Calculated properties

Q: What does r2SCAN give for an In atom (bonded to 6 O; 3.77 Å from the defect) at interstitial H (charge -1; as H on metal; nearest metals Zn at 1.6 Å, Zn at 1.7 Å, Zn at 2.9 Å, Ga at 3.2 Å and In at 3.5 Å) in a-InGaZnO (In:Ga:Zn = 1:1:4) (remark: not checked against measurements; a learned potential made the glass; usually not the lowest form at this charge; includes a lasting rearrangement of the glass; without the cell's charged background, about 0.2 eV higher per unit of positive charge; with the core hole its sign may differ)?
A: The initial-state In 1s core-level shift (CLS) from the mean In binding energy in the defect-free film is 0.04 eV and the initial-state In 1s core-level binding energy shift relative to the same atom in the defect-free structure is -0.05 eV.

Q: What does HSE06 give for a substitutional aluminum impurity at the silicon site (AlSi) in quartz (silicon dioxide) (P3₂21) (atoms exchanged with reservoirs of the pure elements) (remark: a lower state may be missing; not checked against measurements)?
A: The formation energy for EF in the middle of the band gap is 0.75 eV, the stable charge state q at midgap EF is -1 e, the formation energy E_f of the defect with charge +1 for a Fermi level at the top of the valence band is 3.12 eV, the formation energy E_f of the defect with charge 0 for a Fermi level at the top of the valence band is 3.32 eV and the formation energy E_f of the defect with charge -1 for a Fermi level at the top of the valence band is 4.65 eV.

Q: What does r²SCAN+rVV10 give for Y,Mo-codoped polar orthorhombic ZrO₂ (Pca2₁) with 12.5% Y and 6.25% Mo on the cation sites (fully relaxed, one Zr₂₆Y₄Mo₂O₆₄ SQS, uniform shift-across (SA) switching path through Pbcm, O passing through the cation planes) (remark: not checked against measurements)?
A: The polarization switching barrier is 149.9 meV per formula unit, the energy difference between the reversed and initial states at fixed dopant positions is 3.3 meV per formula unit and the half the switched polarization along c is 71.0 μC/cm².

Q: What does transition-state theory on optB88-vdW//r²SCAN+rVV10 give for MoO2Cl2 adsorbed on a full inhibitor layer of trimethoxy(propyl)silane (bound by Si(nPr)(OMe)3 + H* → SiC5H13O2* + CH4O; 2.3 per nm²), less one molecule per cell, on hydroxylated monoclinic ZrO₂(1̄11) with 4.5 bridging OH nm⁻² (in-plane cell area 1.33 nm²) (remark: not checked against measurements; with estimated vibrations)?
A: The activation energy for molecular desorption from the Arrhenius equation at 400 °C is 2.26 eV, the log10 of the molecular desorption rate constant in s⁻¹ at 250 °C is -3.2, the log10 of the molecular desorption rate constant in s⁻¹ at 400 °C is 1.7 and the log10 of the molecular desorption rate constant in s⁻¹ at 550 °C is 4.8.